DFT results

formula & symmetry & case & method & remark & surface energy γ [J m-2] \\
\hline
Cu2HgSiTe3S & Cm & (111) surface & r2SCAN+rVV10 & - & 0.48 \\
(201)-oriented Hf$_{2}$Nb$_{2}$C$_{3}$ surface & C2/m, No. 12 & - & r²SCAN & - & 2.48 \\
(0001)-oriented CuGeAsSe surface & R3m, No. 160 & - & RPBE & - & 0.17 \\
(121)-oriented Be$_{8}$Cd$_{7}$PbSn$_{16}$P$_{32}$ surface & P$\bar{4}$, No. 81 & - & r²SCAN & - & 0.76 \\
Ag3NSeO3 & R3c & (10-14) surface & r²SCAN & may be polar & 0.61 \\
La3BiO2 & C2/m & (101) surface & r2SCAN+rVV10 & - & 0.74 \\
(121)-oriented RbNbSBr$_{4}$ surface & P4/n, No. 85 & - & r²SCAN & - & 0.07 \\
(211)-oriented ScW$_{2}$ surface & Fd$\bar{3}$m, No. 227 & - & r²SCAN & - & 2.65 \\
(110)-oriented Sr$_{4}$Cu$_{2}$O$_{7}$ surface & Cmmm, No. 65 & - & r²SCAN & may be polar & 1.19 \\
(20$\bar{1}$)-oriented KNaMg$_{3}$O$_{4}$ surface & Cm, No. 8 & - & r²SCAN & may be polar & 0.83 \\
(10$\bar{1}$0)-oriented Mo$_{2}$N surface & P6$_{3}$/mmc, No. 194 & - & r²SCAN & - & 2.87 \\
SrZn15Si8O32 & P1 & (010) surface & r²SCAN & - & 0.86 \\
(20$\bar{1}$)-oriented Pb$_{2}$WO$_{5}$ surface & C2/m, No. 12 & - & r²SCAN & - & 0.38 \\
(010)-oriented Ba$_{7}$Cr(O$_{2}$)$_{8}$ surface & Cm, No. 8 & - & r²SCAN & perhaps lowered by a distortion & 0.37 \\
Ba24Zr5WO36 & P-3 & (210) surface & r²SCAN & - & 0.62 \\
(110)-oriented Ir$_{2}$Ga$_{5}$ surface & C2/c, No. 15 & - & r²SCAN & - & 1.11 \\
Hf3Mn2Ga6 & Pmmn & (010) surface & r²SCAN & - & 1.61 \\
(001)-oriented Tl$_{2}$Ag$_{2}$GeTe$_{4}$ surface & Ibam, No. 72 & - & r²SCAN & - & 0.16 \\
(0001)-oriented Ca$_{3}$SnSe$_{4}$ surface & R$\bar{3}$m, No. 166 & - & r2SCAN+rVV10 & - & 0.37 \\
(10$\bar{1}$)-oriented Na$_{3}$Sr$_{2}$SbO$_{6}$ surface & C2/m, No. 12 & - & r²SCAN & - & 0.68 \\
(10$\bar{1}$1)-oriented Zn$_{3}$Al$_{2}$Te$_{6}$ surface & R3, No. 146 & - & r2SCAN+rVV10 & - & 0.56 \\
(100)-oriented Zr$_{2}$CoP surface & P2$_{1}$/m, No. 11 & no spin & GGA-PBEsol & - & 1.88 \\
SrB2S4 & P21/c & (120) surface & r²SCAN & - & 0.31 \\
(210)-oriented double perovskite Ba$_{2}$MgMoO$_{6}$ surface & - & - & r²SCAN & - & 1.18 \\
(100)-oriented RuGa$_{15}$Bi$_{8}$P$_{8}$ surface & P1, No. 1 & - & r²SCAN & - & 0.64 \\
Ba2PbB6O12 & R-3 & (10-17) surface & r²SCAN & - & 0.34 \\
(110)-oriented CdAs$_{2}$ surface & Pna2$_{1}$, No. 33 & - & r2SCAN+rVV10 & - & 0.56 \\
Sc4NiCuSi6 & Fmm2 & (110) surface, no spin & r²SCAN & - & 1.33 \\
Mg3MnTe4 & I-42m & (103) surface & r2SCAN+rVV10 & - & 0.59 \\
(101)-oriented Ti$_{6}$CN$_{2}$ surface & P4$_{2}$/mnm, No. 136 & - & r²SCAN & - & 2.73 \\
(012)-oriented Zr$_{2}$AlGe surface & P2$_{1}$/m, No. 11 & - & r²SCAN & - & 1.66 \\
(100)-oriented A15 Mo$_{3}$Ir surface & - & - & r²SCAN & - & 3.00 \\